Calculated properties

1. Ru1 Ta2 (space group P3̄m1): hybrid DFT (HSE06) density of states within about 0.2 eV of the Fermi energy 0.265 states/eV per atom
2. Ir1 Si1 Sr1 (space group P4/nmm): hybrid DFT (HSE06) density of states within about 0.2 eV of the Fermi energy 0.395 states/eV per atom, Hill shear modulus 37.30 GPa, Young's modulus (Voigt–Reuss–Hill average) 86.83 GPa, single-crystal elastic constant C11 178.4 GPa, single-crystal elastic constant C12 52.05 GPa, single-crystal elastic constant C13 16.92 GPa
3. Pt2 S2 Te4 Zr1 (space group P3m1), +0.75% biaxial strain in the (0001) plane: rVV10 density of states within about 0.2 eV of the Fermi energy 0.485 states/eV per atom, E(ε) − E(0) 1.033 meV/atom, average in-plane stress (tensile positive) 0.831 GPa
4. Pt2 Rh1 Sn1 (space group P4/mmm): r2SCAN+rVV10 density of states within about 0.2 eV of the Fermi energy 0.608 states/eV per atom, Fermi-surface average of v_F 3.123 10⁵ m/s
5. C5 Ge2 Sn1 (space group R3m): DFT (r2SCAN) density of states within about 0.2 eV of the Fermi energy 0.071 states/eV per atom
6. TaNi2Cu (space group I4/mmm), on the lattice of HfNi2Cu: LAK density of states within about 0.2 eV of the Fermi energy 0.686 states/eV per atom, Fermi-surface average of v_F 1.800 10⁵ m/s, largest local spin magnetic moment μ_spin 0.062 Bohr magnetons
7. Au1 Sb1 (space group Cmcm): DFT (PBEsol) density of states within about 0.2 eV of the Fermi energy 0.370 states/eV per atom, Fermi-surface average of v_F 8.280 10⁵ m/s
8. L12 AlCu₃ (space group Pm3̄m), at 3 GPa: rMS-RPBEl density of states within about 0.2 eV of the Fermi energy 0.295 states/eV per atom, Fermi-surface average of v_F 10.87 10⁵ m/s
9. Ir1 Mo2 Rh1 (space group P4/mmm), +2.4% biaxial strain in the (001) plane, other dimensions held: hybrid DFT (HSE06) density of states within about 0.2 eV of the Fermi energy 0.409 states/eV per atom, Fermi-surface average of v_F 8.398 10⁵ m/s, E(ε) − E(0) 37.48 meV/atom, average in-plane stress (tensile positive) 16.35 GPa
10. Cd1 In1 Ni1 Pd1 (space group F4̄3m): LAK density of states within about 0.2 eV of the Fermi energy 0.486 states/eV per atom, Fermi-surface average of v_F 7.635 10⁵ m/s
11. BaCaCu2Si2 (space group P-3m1): PBEsol+D3 density of states within about 0.2 eV of the Fermi energy 0.713 states/eV per atom
12. As1 In1 O2 (space group R3̄m), on the lattice of InScO2: SCAN density of states within about 0.2 eV of the Fermi energy 0.162 states/eV per atom, Fermi-surface average of v_F 9.964 10⁵ m/s
13. tantalum diarsenide (space group P6₄22): v2-sregTM (remark: doubtful) density of states within about 0.2 eV of the Fermi energy 0.482 states/eV per atom
14. Nb8In (space group Fmmm): DFT (r2SCAN) density of states within about 0.2 eV of the Fermi energy 0.948 states/eV per atom
15. Cu1 Ti5 (space group Cmmm): hybrid DFT (HSE06) density of states within about 0.2 eV of the Fermi energy 0.780 states/eV per atom
16. Ti3S2Se4 (space group P3m1): r2SCAN+D3(BJ) density of states within about 0.2 eV of the Fermi energy 0.203 states/eV per atom
17. B2 Cr1 V1 (space group Amm2), at 10 GPa: hybrid DFT (HSE06) density of states within about 0.2 eV of the Fermi energy 0.340 states/eV per atom, Fermi-surface average of v_F 5.085 10⁵ m/s
18. MgAu4Sn (space group F-43m): DFT (PBEsol) density of states within about 0.2 eV of the Fermi energy 0.348 states/eV per atom, Hill shear modulus 23.73 GPa, Young's modulus (Voigt–Reuss–Hill average) 66.67 GPa, single-crystal elastic constant C11 133.5 GPa, single-crystal elastic constant C12 108.2 GPa, single-crystal elastic constant C44 36.17 GPa
19. LaGeAl3 (space group I4mm): DFT (PBEsol) density of states within about 0.2 eV of the Fermi energy 0.368 states/eV per atom, Hill shear modulus 25.86 GPa, Young's modulus (Voigt–Reuss–Hill average) 69.66 GPa, single-crystal elastic constant C11 103.4 GPa, single-crystal elastic constant C12 60.43 GPa, single-crystal elastic constant C13 57.79 GPa
20. Cu1 Ge2 P3 (space group Imm2): DFT (PBEsol) density of states within about 0.2 eV of the Fermi energy 0.082 states/eV per atom, Hill shear modulus 51.68 GPa, Young's modulus (Voigt–Reuss–Hill average) 129.8 GPa, Poisson's ratio from the Hill-averaged bulk and shear moduli 0.255, longitudinal sound velocity v_l (polycrystalline) 5.983 km s⁻¹, shear sound speed (polycrystalline) 3.429 km s⁻¹
21. dizirconium carbide (space group P3̄m1), on the lattice of Nb2C: DFT (r2SCAN) density of states within about 0.2 eV of the Fermi energy 0.650 states/eV per atom, Fermi-surface average of v_F 3.372 10⁵ m/s
22. Ag3 Cd1 (space group P6̄m2): LDA+SOC density of states within about 0.2 eV of the Fermi energy 0.288 states/eV per atom
23. L12 Pt₃Al, -2.25% uniaxial strain along [111]: mBEEF density of states within about 0.2 eV of the Fermi energy 0.560 states/eV per atom, Fermi-surface average of v_F 4.080 10⁵ m/s, E(ε) − E(0) 8.628 meV/atom, axial stress under uniaxial loading (tensile positive) -8.770 GPa
24. Se4 Sn3 Te2 (space group P3̄m1), +1.6% uniaxial strain along [11-20]: r2SCAN+D3(BJ) density of states within about 0.2 eV of the Fermi energy 0.137 states/eV per atom, E(ε) − E(0) 1.388 meV/atom, axial stress under uniaxial loading (tensile positive) 1.064 GPa
25. ordered TaSi₁.₅Ge₂.₅ (space group R3m): SCAN+rVV10 density of states within about 0.2 eV of the Fermi energy 0.528 states/eV per atom
26. C1 N2 Ta1 W2 (space group Amm2): DFT-LDA density of states within about 0.2 eV of the Fermi energy 0.336 states/eV per atom
27. As2 Cd1 Pb2 (space group R3̄m): DFT-LDA density of states within about 0.2 eV of the Fermi energy 0.268 states/eV per atom
28. La1 O1 Ti1 Y2 (space group P4/mmm): DFT-LDA density of states within about 0.2 eV of the Fermi energy 1.101 states/eV per atom
29. Ga2 Ni1 Rh3 (space group P3̄m1): PBEsol+SOC density of states within about 0.2 eV of the Fermi energy 0.902 states/eV per atom, largest local spin magnetic moment μ_spin 0.597 Bohr magnetons, magnitude of the largest atomic orbital magnetic moment 0.080 Bohr magnetons
30. Co1 Mn1 Rh1 Sn1 (space group Pmmm): DFT (r2SCAN) (remark: doubtful: it relaxed to a cell whose proportions differ from the given one's by over 8%) density of states within about 0.2 eV of the Fermi energy 0.425 states/eV per atom, Fermi-surface average of v_F 3.804 10⁵ m/s, spin polarisation in the vicinity of the Fermi level 21.72 %, Hill shear modulus 69.94 GPa, Young's modulus (Voigt–Reuss–Hill average) 182.4 GPa, largest local spin magnetic moment μ_spin 3.887 Bohr magnetons
31. RhP (space group P63/mmc): hybrid DFT (HSE06) density of states within about 0.2 eV of the Fermi energy 0.434 states/eV per atom, Fermi-surface average of v_F 7.366 10⁵ m/s
32. As1 Ni1 Se1 (space group Pmn2₁): HISS density of states within about 0.2 eV of the Fermi energy 0.413 states/eV per atom